Simulation summary

Within B2GP-PLYP-D3(BJ)//ωB97X-D3(BJ), the gas-phase dissociative ionization e⁻ + SnMe(NH2) → SnMe⁺ + NH2 + 2 e⁻ (remark: not checked against measurements) is found to have an E_th (thermochemical, 0 K) of 9.96 eV.